Simulation summary

[MACE-MPA-0 (machine-learned potential)] TaAu [Cmme], at 5 GPa: volume = 17.5 Å³ per atom
[HSE06+BSE] AlB4N5 [I-4], at 6 GPa: refractive index at 589 nm with excitons = 2.144
[PET-MAD-S 1.6 (machine-learned potential)] CdGeN2 [I-42d]: volume = 13.1 Å³ per atom
[GGA-PBEsol] CuGaSn [F-43m]: elastic constant C44 = 21.63 GPa, Drude plasma energy (mean over directions) = 8.289 eV, resistivity times mean free path, ρλ (mean over directions) = 8.698 10⁻¹⁶ Ω m², Poisson's ratio (Hill average) = 0.370, longitudinal speed of sound in a polycrystal = 3.845 km/s, transverse speed of sound in a polycrystal = 1.746 km/s
[HSE] NbMoRuPt [Ama2]: theoretical band gap = 0.00 eV
[r2SCAN+D3(BJ)] InBi5S2Se2Te5 [Cm]: mean distance from Bi to its 6 nearest neighbours = 3.039 Å, mean distance from In to its 6 nearest neighbours = 2.901 Å
[GGA-PBEsol] LiRhF4 [Cmmm], +2.4% uniaxial strain along [010]: theoretical band gap = 1.06 eV
[DFT-LDA] NaIrTe2 [P63/mmc]: volume = 25.0 Å³ per atom